DFT results

HSE06 run on HgMgSe2 (Pmn21) finished: calculated widest gap near the Fermi level = 1.311 eV, calculated gap between filled and empty levels = 1.311 eV
r²SCAN run on MnCu4Se4 (0 0 1) (I-42m), 16.7 Å thin film finished: work function = 4.6 eV
PBEsol run on TaZn8 (I4/mmm), (100) surface, 12.3 Å film finished: calculated band gap = 0.0 eV
PBEsol run on CuY2Ca (1 1 0) (P4/mmm), 4.9 Å thin film finished: work function = 3.0 eV
HSE06 run on AlIrFeNb (F-43m) (remark: doubtful: the run may have ended in a false, metastable or unconverged electronic or spin state) finished: net moment = 0.7 μB/atom
PBEsol run on InGaS2 (C2/c), (010) surface, 11.9 Å film finished: calculated band gap = 0.4 eV
PBEsol run on NiPdSb (F-43m) finished: density of states within about 0.4 eV of the Fermi level = 0.656 states/eV per atom
HSE06 run on AuKSe (0 1 0) (Cmcm), 12.2 Å thin film finished: calculated smallest direct gap = 2.797 eV
r²SCAN run on Bi2Rh3S2 (I213), point defect Se_S, 1 out of 8 finished: substitution energy = 0.2 eV
r2SCAN+rVV10 run on B20 NiSi (P213), (001) surface, 6.7 Å film (remark: doubtful: it includes the strain energy of another functional's geometry) finished: surface energy = 1.2 J/m2
PBEsol+DMFT run on CoScBN (1 0 0) (P4/nmm), 6.6 Å thin film finished: calculated band gap = 0.0 eV
MS0 run on AlBa3N3 (P63/m), point defect Vac_Ba×, 42-atom simulation cell finished: largest spin moment on one atom = 0.507 μB
mTASK run on SrGa2B2O7 (Cmcm), N substituting for O (site 4 of 4), 7.14% N finished: net spin moment of the cell = 1 μB, largest spin moment on one atom = 0.615 μB
BEEF-vdW run on TiFeSi (P-62m), neutral Fe vacancy, 27-atom cell, from the pure elements (remark: doubtful: it includes the strain energy of another functional's geometry) finished: defect formation energy = 1.9 eV
r²SCAN run on SO3 (P21/c), point defect Br_O (site 1 of 3), 1 out of 24 (remark: doubtful: it includes the strain energy of another functional's geometry) finished: substitution energy = 2.5 eV
HISS run on AlAuS2 (P2/c) finished: calculated band gap = 1.6 eV
r2SCAN+SOC run on YScZn6 (P4/mmm), neutral Zn vacancy (next to 2 Sc, 4 Y and 8 Zn), 32-atom cell finished: density of states within about 0.4 eV of the Fermi level = 0.305 states/eV per atom
r²SCAN run on Co3NiAs3S5 (R3) finished: density of states within about 0.4 eV of the Fermi level = 0.539 states/eV per atom
HSE06 run on cubic BaF2 (1 1 0), 6.5 Å thin film finished: calculated smallest direct gap = 7.014 eV; vs measured: bulk BaF2 (fluorite, Fm-3m): smallest direct gap 11.0 eV (single crystal, Γ15-Γ1 interband transition, above exciton peak, reflection spectra)
r²SCAN run on BaZn2Al5 (Immm), (100) surface, 4.2 Å film (remark: doubtful) finished: density of states within about 0.2 eV of the Fermi level = 0.553 states/eV per atom
r²SCAN run on NiCo5Mn4 (P4/mmm), point defect Fe_Mn (14-fold site), Fe doping level: 25% finished: lattice constant a = 2.849 Å, lattice constant c = 14.11 Å, mean distance from the doped site to its 14 nearest neighbours = 2.610 Å, change in volume per atom = -0.341 %
mBEEF run on Ag7Au (Fm-3m), point defect Vac_Au×, 32-atom simulation cell, Au-rich chemical potentials (remark: doubtful: it includes the strain energy of another functional's geometry) finished: defect formation energy = 1.0 eV
r2SCAN0 run on YRhF6 (R-3) finished: calculated widest gap near the Fermi level = 5.721 eV, calculated gap between filled and empty levels = 5.721 eV
HSE06 run on NiLa2 (1 1 0) (C2/m), 3.5 Å thin film (remark: doubtful: it includes the strain energy of another functional's geometry) finished: surface energy = 0.8 J/m2
r2SCAN+rVV10 run on HfCu2 (P6/mmm), (11-20) surface, 10.6 Å film finished: calculated band gap = 0.0 eV
WC run on WRu2 (I41/amd), (001) surface, 11.7 Å film finished: density of states within about 0.2 eV of the Fermi level = 0.895 states/eV per atom
r²SCAN run on Nb4Ta (0 0 1) (I4/m), 4.9 Å thin film finished: surface energy = 2.4 J/m2
PBEsol run on GaZn2CaSi, (100)-oriented film, thickness: approx. 8 Å, indexing: ordered cell, substitution: Ba for outermost Ca finished: mean distance to the nearest neighbour = 2.645 Å, height between the outermost atoms = 6.723 Å, distance from a replaced site to the nearest atom of the rest of the film = 3.361 Å
vdW-DF-C09 run on InIr2Zr (I4/mmm) finished: density of states within about 0.2 eV of the Fermi level = 0.251 states/eV per atom, mean Fermi velocity = 8.076 10⁵ m/s
r²SCAN run on Cu2PdSc8 (C2/m), point defect Cu_Sc× (site 1 of 4), 33-atom simulation cell finished: mean outward shift of the defect site's first shell of neighbours = -0.063 Å, largest shift of a host atom = 0.225 Å
r²SCAN run on Zn4Cd3Te7 (R3m), point defect Ga_Zn (site 4 of 4), Ga doping level: 8.33% (remark: doubtful: the k-mesh, or the interpolation on it, may be too coarse) finished: mean distance from the doped site to its 4 nearest neighbours = 2.773 Å
HSE06 run on YRh2NiB (P2/m), Mn substituting for Ni, 1 in 6 finished: density of states within about 0.4 eV of the Fermi level = 0.127 states/eV per atom, spin polarisation near the Fermi level = -46.53 %, net spin moment of the cell = 3.058 μB, largest spin moment on one atom = 3.173 μB